Calculated properties

crystal & case & theory & hole mass (harmonic mean over directions) [m_e] & energy relative to the unstrained cell [meV/atom] & uniaxial stress, positive in tension [GPa] & measured \\
\hline
18R-SZn & +1% strain along the [0001] axis, no transverse cell relaxation & GGA-PBEsol & 0.413 & 0.707 & 1.432 & unstrained SZn (wurtzite, P63mc): hole mass = 0.6 m_e \\